Simulation summary

Formula	Space group	System	Functional	Mn–S interatomic distance (most energetically favourable geometry identified) [Å]
Cu	Fm-3m	substitutional Mn-S pair (both on Cu sites), 108-atom host supercell	r²SCAN	2.50